r2SCAN+rVV10 run on α-cristobalite SiO2(101) with single silanols (one OH per surface Si) at 4.9 per nm², reaction O-Mo(NtBu)2(NMe2)* + H2O → O-Mo(NtBu)2(OH)* + HNMe2 (co-reactant's ligand exchange; following O-H* + Mo(NtBu)2(NMe2)2 → O-Mo(NtBu)2(NMe2)* + HNMe2; the grafted Mo is bonded to one O of the surface), periodic surface cell, 1.63 nm² finished: difference in zero-point energy between the transition state and the adsorbed state = -0.05 eV, zero-point correction to ETS, with the separated reactants as the zero of energy = 0.05 eV, zero-point energy correction to the adsorption energy before reaction = 0.10 eV, zero-point energy correction to the reaction energy from the separated reactants to the separated products = 0.09 eV
r2SCAN+rVV10 run on (10-10) surface of AlN with one NH2 group on each outermost aluminum atom and one hydrogen atom on each outermost nitrogen atom, reaction N-H* + GaMe3 → N-GaMe2* + CH4 (first ligand exchange), slab area 0.93 nm² per cell finished: ZPE(TS) − ZPE(adsorbed reactants) = -0.14 eV, ΔZPE‡ relative to the separated reactants = -0.07 eV, zero-point energy correction to the adsorption energy before reaction = 0.07 eV, zero-point energy correction to the reaction energy (separated reactants to separated products) = -0.02 eV
r2SCAN+rVV10 run on Si0.5Ge0.5(100)(2×1)-H with all dimer atoms singly H-terminated, reaction Si-H* + BCl3 → Si-BCl2* + HCl (ligand exchange on a hydrogen-ended surface), periodic surface cell, 1.22 nm² (remark: one random arrangement of the alloy) finished: difference in zero-point energy between the transition state and the adsorbed state = -0.07 eV, zero-point correction to ETS, with the separated reactants as the zero of energy = -0.06 eV, zero-point energy correction to the adsorption energy before reaction = 0.01 eV, zero-point energy correction to the reaction energy from the separated reactants to the separated products = -0.04 eV
r2SCAN+rVV10 run on H-covered Si(001)-(2×1) with rebonded SB step edges, apart from the reacting sites, reaction Si2H6(g) → SiH3* + SiH3* (dissociative adsorption) at two neighbouring rebonded atoms at a step's foot (bare Si and bare Si), periodic surface cell, 4.73 nm² finished: difference in zero-point energy between the transition state and the adsorbed state = -0.01 eV, zero-point correction to ETS, with the separated reactants as the zero of energy = 0.00 eV, zero-point energy correction to the adsorption energy before reaction = 0.01 eV, ZPE(product) − ZPE(separated reactants) = 0.05 eV
r2SCAN+rVV10 run on clean aluminum (111) surface, reaction HfCl4 → HfCl3* + Cl* (dissociative adsorption), periodic surface cell, 1.10 nm² finished: difference in zero-point energy between the transition state and the adsorbed state = -0.01 eV, zero-point correction to ETS, with the separated reactants as the zero of energy = 0.00 eV, zero-point energy correction to the adsorption energy before reaction = 0.00 eV, ZPE(product) − ZPE(separated reactants) = 0.00 eV
r2SCAN+rVV10 run on bare (111) facet of CuO, ligand transfer O* + NbF5 → O-NbF4* + F*, which hands F to a top Cu atom (originally bonded to 3 O), 1.39 nm^2 surface supercell (remark: r2SCAN+rVV10 distorts this crystal's cell) finished: ZPVE correction to the activation barrier from the adsorbed state = 0.00 eV, ZPE(TS) − ZPE(separated reactants) = 0.02 eV, zero-point correction to the adsorption energy before reaction = 0.02 eV, ZPVE correction to ΔE_rxn (product relative to separated reactants) = 0.01 eV
r2SCAN+rVV10 run on hydrogen-passivated silicon (001) 2×1 surface with one buried P atom just under the reaction site, reaction Si2H6(g) + H* → SiH3* + SiH4(g) (exchange with a surface group; the molecule's Si atom gives one of its own H atoms to the leaving group, and takes the surface's) at a surface Si atom, periodic surface cell, 2.36 nm² finished: difference in zero-point energy between the transition state and the adsorbed state = -0.05 eV, zero-point correction to ETS, with the separated reactants as the zero of energy = -0.01 eV, zero-point energy correction to the adsorption energy before reaction = 0.04 eV, zero-point energy correction to the reaction energy from the separated reactants to the separated products = -0.01 eV
r2SCAN+rVV10 run on clean AlN(11-20), reaction Ga (adatom) + Al (top layer) → Ga (top layer) + Al (adatom) (an adatom's exchange into the top layer), 1.07 nm² cell finished: zero-point energy correction to the activation energy = -0.03 eV, ΔE_ZPE of the reaction = -0.01 eV
r2SCAN+rVV10 run on stepped 4H-SiC(0001) surface with bilayer steps, H-terminated except at the reaction site, reaction C2H2(g) → C2H2* (addition to dangling bonds; one C atom bonds to each site) at an atom of a step's edge and a top atom bonded to it (bare C and bare Si), periodic surface cell, 2.62 nm² finished: difference in zero-point energy between the transition state and the adsorbed state = -0.02 eV, zero-point correction to ETS, with the separated reactants as the zero of energy = 0.03 eV, zero-point energy correction to the adsorption energy before reaction = 0.04 eV, ZPE(product) − ZPE(separated reactants) = 0.17 eV
r2SCAN+rVV10 run on β-Si3N4(0001) surface with 6.0 NH2 groups and 6.0 NH groups per nm², etch step (*N)2TiF2 + H2O(g) → (*N)TiF2(OH) + *NH (H2O breaking the Ti-N back bond; once the site has reacted with 1 HF; Ti in place of the reacting Si atom; the site also has a dative bond to *NH2), supercell cross-section 1.50 nm² finished: change in zero-point energy from the adsorbed reactant to the transition state = -0.08 eV, ZPE correction to ETS (referenced to the separated reactants) = 0.00 eV, ZPE correction to the reactant adsorption energy = 0.08 eV, ZPE correction to ΔE_rxn (product relative to separated reactants) = 0.12 eV
r2SCAN+rVV10 run on clean ruthenium (0001) surface, reaction WF4* → WF3* + F* (further dissociation; following WF6 → WF5* + F* and then WF5* → WF4* + F*; the grafted W is bonded to three Ru of the surface), periodic surface cell, 1.01 nm² finished: zero-point energy correction to the activation energy = -0.04 eV, ΔE_ZPE of the reaction = -0.03 eV
r2SCAN+rVV10 run on fluorinated α-Al2O3 (0001) surface with an F coverage of 15.3 nm⁻², ligand transfer F* + BBr3 → Br* + BFBr2, which hands Br to a top Al atom (originally bonded to 3 O and 3 F), 1.37 nm^2 surface supercell finished: ZPVE correction to the activation barrier from the adsorbed state = -0.02 eV, ZPE(TS) − ZPE(separated reactants) = -0.01 eV, zero-point correction to the adsorption energy before reaction = 0.01 eV
r2SCAN+rVV10 run on bare W(110), reaction SiH4 → SiH3* + H* (dissociative adsorption), 1.13 nm² cell finished: difference in zero-point energy between the transition state and the adsorbed state = -0.03 eV, zero-point correction to ETS, with the separated reactants as the zero of energy = -0.04 eV, zero-point energy correction to the adsorption energy before reaction = -0.01 eV, ZPE(product) − ZPE(separated reactants) = -0.02 eV
r2SCAN+rVV10 run on Cl-covered Si(001)-2×1, strained by −1.5% in its plane, reaction Sn (second layer) + Si (top layer) → Sn (top layer) + Si (second layer) (direct exchange between the top two layers; the two bonded atoms swap places directly, with no adatom or vacancy to help), periodic surface cell, 2.29 nm² finished: zero-point energy correction to the activation energy = -0.07 eV, ΔE_ZPE of the reaction = -0.01 eV
r2SCAN+rVV10 run on bare (001) surface of monoclinic HfO2, etch step PF3(g) → F (on 2 Hf) + PF2 (on 1 Hf and 1 O) (PF3 breaking its P-F bond), 1.06 nm^2 surface supercell (remark: the surface is metastable, as it has a lower form) finished: ZPVE correction to the activation barrier from the adsorbed state = -0.01 eV, ZPE(TS) − ZPE(separated reactants) = 0.01 eV, zero-point correction to the adsorption energy before reaction = 0.02 eV, ZPVE correction to ΔE_rxn (product relative to separated reactants) = 0.04 eV
r2SCAN+rVV10 run on Mo(110) with 8.0 F/nm² on the terrace, etch step *MoF3 + *F → MoF4(g) (the Mo is an adatom, and takes F from the terrace), 1.12 nm^2 surface supercell finished: ZPE correction to the activation energy = -0.02 eV
r2SCAN+rVV10 run on clean InP (110) facet, reaction Bi (adatom) + P (top layer) → Bi (top layer) + P (adatom) (an adatom's exchange into the top layer), periodic surface cell, 1.47 nm² finished: zero-point energy correction to the activation energy = -0.01 eV, ΔE_ZPE of the reaction = 0.00 eV
r2SCAN+rVV10 run on hydroxylated bixbyite In2O3(111), OH_br density = 3.4 nm⁻² (br = bridging), reaction O-InMe2* + H2O → O-InMe(OH)* + CH4 (co-reactant's ligand exchange; following O-H* + InMe3 → O-InMe2* + CH4; the grafted In is bonded to one O and one OH of the surface), periodic surface cell, 1.78 nm² finished: difference in zero-point energy between the transition state and the adsorbed state = -0.16 eV, zero-point correction to ETS, with the separated reactants as the zero of energy = -0.04 eV, zero-point energy correction to the adsorption energy before reaction = 0.12 eV, zero-point energy correction to the reaction energy from the separated reactants to the separated products = 0.03 eV
r2SCAN+rVV10 run on bare Cu(100), etch step SF6(g) → 2 F (each on 2 Cu) + SF4 (on 1 Cu), where the SF4 is held only through its F, with no bond from its S to the surface (SF6 breaking its S-F bond), 1.01 nm² cell (remark: a structure isn't fully relaxed) finished: ZPVE correction to the activation barrier from the adsorbed state = -0.15 eV, ZPE(TS) − ZPE(separated reactants) = -0.15 eV
r2SCAN+rVV10 run on (100) surface of β-ZrF4 with one ZrF4 unit added, ligand transfer F* + SiCl2(CH3)2 → Cl* + SiFCl(CH3)2, which hands Cl to the added Zr atom (originally bonded to 6 F), 1.54 nm^2 surface supercell finished: ZPVE correction to the activation barrier from the adsorbed state = 0.00 eV, ZPE(TS) − ZPE(separated reactants) = 0.04 eV, zero-point correction to the adsorption energy before reaction = 0.03 eV, zero-point energy correction to the reaction energy, from separated reactants to separated products = 0.01 eV
r2SCAN+rVV10 run on bare Ge(001)-2×1 surface, reaction GeH4(g) → GeH3* + H* (dissociative adsorption) at the two atoms of one dimer (bare Ge and bare Ge), periodic surface cell, 2.56 nm² finished: difference in zero-point energy between the transition state and the adsorbed state = -0.05 eV, zero-point correction to ETS, with the separated reactants as the zero of energy = -0.03 eV, zero-point energy correction to the adsorption energy before reaction = 0.02 eV, ZPE(product) − ZPE(separated reactants) = 0.03 eV
r2SCAN+rVV10 run on clean CoSi2(111) surface terminated by a Si-Co-Si trilayer, etch step HF(g) → F (on 1 Si) + H (on 1 Co and 1 Si) (HF breaking its H-F bond), 1.10 nm^2 surface supercell finished: ZPVE correction to the activation barrier from the adsorbed state = -0.11 eV, ZPE(TS) − ZPE(separated reactants) = -0.08 eV, zero-point correction to the adsorption energy before reaction = 0.03 eV, ZPVE correction to ΔE_rxn (product relative to separated reactants) = -0.01 eV
r2SCAN+rVV10 run on Cl-covered Ge(001)-2×1, reaction H2(g) + Cl* → H* + HCl(g) (exchange with a surface group; the two bonds swap partners) at a surface Sn atom next to Ge, 2.56 nm² cell finished: difference in zero-point energy between the transition state and the adsorbed state = 0.00 eV, zero-point correction to ETS, with the separated reactants as the zero of energy = 0.04 eV, zero-point energy correction to the adsorption energy before reaction = 0.04 eV, zero-point energy correction to the reaction energy from the separated reactants to the separated products = 0.05 eV
r2SCAN+rVV10 run on bare SrO-terminated tetragonal SrTiO3(001), etch step *OH + *OH → *O + H2O(g) (H2O forming from OH and a neighbouring OH; once the site has reacted with 2 HBr), 1.21 nm^2 surface supercell (remark: the initial surface may have a lower form; the saddle covers only a later part of the step) finished: ZPE correction to the activation energy = -0.10 eV